Computed values

4H-SiC(0001) with each top Si singly capped by H, 9.2 H per nm² of which are replaced by Br, removal of one surface atom as SiBr(g), 0.98 nm² supercell by r²SCAN+rVV10 (remark: not checked against measurements; a rebuilt layer, which a real surface needn't reach; an upper bound; on the hexagonally stacked one of this polytype's two terraces) => removal energy of the most easily removed site found, with surface species providing any ligands 6.84 eV
bixbyite-type Y2O3(111) prehydroxylated with 3.1 OH/nm² in bridge sites, after uptake of 2.1 HCl/nm², removal of one surface atom as YCl3(g), 1.94 nm² supercell by HSE06//r²SCAN+rVV10 (remark: not checked against measurements; a rebuilt layer, which a real surface needn't reach; an upper bound) => removal energy of the most easily removed site found, with surface species providing any ligands 7.34 eV
Br-substituted rutile SnO2(110) (initially bare, 2.3 O/nm² replaced, 2 Br per O), removal of one surface atom as SnBr4(g), 1.29 nm² supercell by RPBE//r²SCAN+rVV10 (remark: not checked against measurements; an upper bound; sensitive to the slab's thickness) => removal energy of the most easily removed site found, with surface species providing any ligands 3.94 eV
initially unpassivated, dimerized germanium (100) in the buckled p(2×2) structure, after adsorbing 1.6 iodine atoms per nm², removal of one surface atom as GeI(g), 1.28 nm² supercell by rev-vdW-DF2//r²SCAN+rVV10 (remark: not checked against measurements; an upper bound) => removal energy of the most easily removed site found, with surface species providing any ligands 3.68 eV
(0001) surface of hexagonal La2O3, initially bare, after adsorbing 1.7 HBr per square nanometre, removal of one surface atom as H2O(g), 1.20 nm² supercell by RPBE//r²SCAN+rVV10 (remark: not checked against measurements; an upper bound) => removal energy of the most easily removed site found, with surface species providing any ligands 0.95 eV
initially bare Si(111), with adatoms and rest atoms (2×2), after adsorbing 3.9 HF per nm², removal of one surface atom as SiF2(g), 1.53 nm² cell by r²SCAN+rVV10 (remark: not checked against measurements; a rebuilt layer, which a real surface needn't reach; an upper bound) => removal energy of the most easily removed site found, with surface species providing any ligands 2.54 eV
Cl/Ir(100) with 6.8 Cl atoms nm⁻² adsorbed on the originally clean surface, removal of one surface atom as IrCl3(g), 1.18 nm² supercell by r²SCAN+rVV10 (remark: not checked against measurements; an upper bound) => removal energy of the most easily removed site found, with surface species providing any ligands 8.11 eV
S/Al(100) with 18.9 S atoms nm⁻² adsorbed on the originally clean surface, removal of one surface atom as Al(g), 1.27 nm² supercell by r²SCAN+rVV10 (remark: not checked against measurements; a rebuilt layer, which a real surface needn't reach; an upper bound) => removal energy of the most easily removed site found, with surface species providing any ligands 5.51 eV